formula & symmetry & case & method & remark & log10 of the vacancy-to-host-atom ratio at which half of the boron is trapped at 100 °C & log10 of the vacancy-to-host-atom ratio at which half of the boron is trapped at 400 °C & log10 of the vacancy-to-host-atom ratio at which half of the boron is trapped at 800 °C \\
\hline
MoSi2 & I4/mmm & B trapped at a vacancy of Mo & RPBE on rescaled r2SCAN geometries & not checked against measurements & -9.8 & -5.9 & -4.1 \\